DFT results

DFT-r2SCAN gives BaSrMg10 in Pmmm a quadrupole coupling size (Sr) of 6.46 MHz and a highest NQR line (Sr) of 1.08 MHz.
r2SCAN+rVV10 predicts that C6H6N2O2 in P2_1/c has a bulk modulus of 24 GPa.